First-principles data

## ZrTi2Ni9 (R-3m), (0001) surface, 6.2 Å film
HSE12s results
density of states N(E) averaged over approximately EF ± 0.2 eV: 0.455 states/eV per atom

## W2VGeSi5 (I4mm, #107), Si_{Ge}^0 defect, calculated in a cell of 36 atoms
HSE06 results
density of states N(E) averaged over approximately EF ± 0.4 eV: 0.204 states/eV per atom